zinc-blende gallium phosphide, silicon on the gallium site, charge +1, atom: P with 1 Si at 2.28 Å and 3 Ga at 2.40 Å, 2.3 Å from the defect by DFT-r2SCAN -> ground-state Bader charge of P -1.03 e, change in P Bader charge relative to the perfect crystal -0.23 e
4H-silicon carbide, phosphorus on the silicon site adjacent to phosphorus on the carbon site, 4H polytype, charge 0, on the C site with 4 Si at 1.88 to 1.90 Å and the Si site with 4 C at 1.88 to 1.89 Å, atom: P with 3 Si at 2.14 to 2.15 Å and 1 P at 2.40 Å, part of the defect by DFT-r2SCAN -> ground-state Bader charge of P -1.76 e
bare InP(110) surface, surface P atom (bonded to In, and to 3 O of the adsorbate; 1.9 Å below the adsorbate-free surface's top heavy atom) beside reacted O3 (split into 3 × O (on In and P)), coverage 0.68 per nm² by r2SCAN on r2SCAN+rVV10 geometries (remark: other products may be lower) -> Bader charge on P in the ground state 2.56 e, Bader atomic charge q(P) in the core-hole final state, hole charge counted 2.36 e
wurtzite GaN (P63mc), As on N's site next to P on N's site, charge 0, atom: P with 4 Ga at 2.19 to 2.21 Å, part of the defect by DFT-r2SCAN -> ground-state Bader charge of P -1.03 e